At the r²SCAN level, Ca3SnSe4 in P4/mmm shows a mean atomic volume of 26.6 Å³/atom.